First-principles data

Q: What does ensemble Monte Carlo (on r2SCAN's valleys corrected by HSE06) give for Cd2HgSeS2 (space group I-4m2) (bands: hse06, direction: fastest, kelvin: 300, field: 100, length: 50)?
A: The maximum drift velocity of electrons is 2.06 10⁷ cm/s, the field at which electrons reach 90% of their maximum velocity is 25 kV/cm, the mean velocity of electrons over their first 50 nm at 100 kV/cm is 3.50 10⁷ cm/s and the electron mobility along the field by Monte Carlo is 870 cm²/(V s).

Q: What does ensemble Monte Carlo (on r2SCAN's valleys corrected by HSE06, with an input set by hand) give for TlIn5P6 (space group P31m) (bands: hse06, direction: fastest, kelvin: 300, field: 100, length: 50, alpha: 1.11) (remark: with an input chosen by hand)?
A: The maximum drift velocity of electrons is 2.64 10⁷ cm/s, the field at which electrons reach 90% of their maximum velocity is 6.6 kV/cm, the field at the electrons' peak velocity is 8.9 kV/cm, the fall of the electrons' velocity between the field of its maximum and twice that field is 41 %, the drift velocity of electrons at 100 kV/cm is 0.68 10⁷ cm/s and the mean energy of electrons at 100 kV/cm is 0.783 eV.

Task: estimate the ensemble Monte Carlo (on r2SCAN's valleys corrected by HSE06) result for HgMg2Se3 (space group P3m1) (bands: hse06, direction: fastest, kelvin: 300, field: 100, length: 50).
Answer: maximum drift velocity of electrons 1.86 10⁷ cm/s, field at which electrons reach 90% of their maximum velocity 31 kV/cm, mean velocity of electrons over their first 50 nm at 100 kV/cm 3.06 10⁷ cm/s and electron mobility along the field by Monte Carlo 660 cm²/(V s)

Q: What does ensemble Monte Carlo (on r2SCAN's valleys corrected by HSE06) give for CdI (space group R-3m) (bands: hse06, direction: fastest, kelvin: 300, field: 100, length: 50)?
A: The maximum drift velocity of electrons is 0.57 10⁷ cm/s, the field at which electrons reach 90% of their maximum velocity is 26 kV/cm, the field at the electrons' peak velocity is 36 kV/cm, the fall of the electrons' velocity between the field of its maximum and twice that field is 24 %, the drift velocity of electrons at 100 kV/cm is 0.36 10⁷ cm/s and the mean energy of electrons at 100 kV/cm is 0.412 eV.